Computed values

compound	symmetry	theory	nearest neighbours (Cl–Cl) [Å]	nearest neighbours (Np–Cl) [Å]	nearest neighbours (K–Cl) [Å]	nearest neighbours (Rb–Cl) [Å]
NpKRb₂Cl₈	P2/m, #10	r2SCAN+rVV10	2.60	2.60	3.09	3.14